Calculated properties

Formula & System & Method & Remark & Site-averaged O K-edge XANES onset energy (16 sites, 0.25 Mb cross-section criterion, 1 eV broadening, energy scale aligned with the measured ZnO peak) [eV] & Lower end of the range of oxygen K-edge onsets across 16 sites (defined at 0.25 Mb, 1 eV spectral broadening, energy axis calibrated with the measured ZnO peak) [eV] & Onset energy E_onset of the O K absorption edge at 0.25 Mb (largest of 16 site values, 1 eV broadening, calibrated against the measured ZnO peak) [eV] & O K-edge onset std. dev. (1σ, 16 sites) [eV] & 3-site average of the K-shell photoabsorption threshold Eth of O in 2-fold In coordination (0.25 Mb crossing, 1 eV smearing, calibrated to the experimental ZnO peak position) [eV] & Mean E_onset at the O K edge (3 sites bonded to 2 In + 1 Zn, threshold 0.25 Mb, broadening 1 eV, calibrated to expt. ZnO peak) [eV] \\
\hline
low-density amorphous InGaZnO4 (4.75 g/cm³) & hydroxyl's O at interstitial H (charge +1) & r²SCAN with half a core hole & such values missed their lab check; a learned potential made the glass; some sites include a lasting rearrangement of the glass & 533.45 & 532.46 & 534.31 & 0.49 & 532.89 & 533.25 \\